{"compound": "CuAu-I ordered InGaAs2", "space_group": "P-4m2", "system": "C on As's site next to C on As's site, an ordered alloy, in its lowest form at each charge", "method": "HSE06", "remark": "the pair may not be bound; a charge isn't stable at this strain; not checked against measurements", "CTL (+2/-2) referenced to the valence band edge, cell volume changed hydrostatically by +1.5% [eV]": 0.556, "ε(+2/-2) − E_VBM at +2% biaxial (001) strain [eV]": 0.626}